First-principles data

wurtzite gallium nitride, Na_Ga, charge -1, spin 1/2, about Cs symmetry, nucleus: Ga with 4 N at 1.94 to 1.96 Å, 3.44 Å from the atom with the most spin, mean of 2 alike / HSE06 (remark: the isotropic part lacks core polarization) / isotropic ⁶⁹Ga hyperfine coupling a: -4.57 MHz / axial ⁶⁹Ga hyperfine coupling b (A∥ = a + 2b): 0.43 MHz